- Bi2CuKO2Se2 (space group P-4m2): DFT (PBEsol) lowest optical phonon frequency at Γ (imaginary shown as negative) -106.7 cm-1
- LaNa2BiS4 (lanthanum sodium bismuth sulfide) (space group P-1), -2% uniaxial strain along [001]: r2SCAN meta-GGA hole effective mass mh* harmonically averaged over directions 0.992 m_e, elastic strain energy 2.089 meV atom⁻¹, uniaxial tensile stress (negative in compression) -1.351 GPa
- C2H8N6NiS2 (space group P21/c), at 1 GPa: HSE06 hybrid DFT theoretical band-gap energy 3.24 eV
- Tl3PoF (space group Pm-3m): r2SCAN meta-GGA cell volume per atom 30.0 Å³ per atom
- As2S2Se (space group R3m): PET-OMAD-S+D3(BJ) (machine-learned potential) heat of formation -0.20 eV atom⁻¹
- alpha-Fe2O3 (space group R-3c): TPSS N(E) within ~0.2 eV of EF 1.038 states/eV per atom, spin polarization near EF 5.31 %, largest on-site spin moment 3.653 Bohr magnetons; vs experiment: ordered moment = 5 μB (α, corundum, for Fe, approximate, neutron diffraction)
- Cd4Se2STe (space group P1), P1 order with 80% unlike pairs: r2SCAN meta-GGA hole effective mass mh* harmonically averaged over directions 0.294 m_e, relative energy E_rel (reference: Cm ordering) -6.642 meV atom⁻¹
- MgSiB4 (space group P6/mmm): r2SCAN meta-GGA unit-cell parameter a 3.022 Å, c-axis lattice parameter 6.757 Å, D_calc 2.972 g/cm³, nearest-neighbor distance averaged over all atoms 1.973 Å